First-principles data

LAK on r2SCAN geometries gives an O atom (bonded to 1 In, 1 Ga and 1 Zn at 1.84 to 2.17 Å) in a-InGaZnO4 at a low density of 5.53 g/cm³ (defect-free, quenched sample 2) (remark: such values missed their lab check; a learned potential made the glass) a C_Q (e²qQ/h) of ¹⁷O of 5.39 MHz.